Simulation summary

crystal, method, remark, electron barrier from the lower sheet into the upper [eV]
WSe2/TiNBr heterobilayer, r²SCAN+rVV10 with HSE06 band edges, "unreliable, as it has next to no gap", 1.758
WSe2/PtSe2 heterobilayer, r²SCAN+rVV10 with HSE06 band edges, -, 0.523
GaS/ZrSe2 heterobilayer, r²SCAN+rVV10 with HSE06 band edges, -, 1.377
GaSe/GeSe heterobilayer, r²SCAN+rVV10 with HSE06 band edges, -, -0.204
MoTeS/ZrSe2 heterobilayer, r²SCAN+rVV10 with HSE06 band edges, -, 0.173
SbI3/In2Se3-tet heterobilayer, r²SCAN+rVV10 with HSE06 band edges, -, -0.034
SnSe2/InSe heterobilayer, r²SCAN+rVV10 with HSE06 band edges, -, -0.952
BiI3/In2Se3-tet heterobilayer, r²SCAN+rVV10 with HSE06 band edges, -, -0.651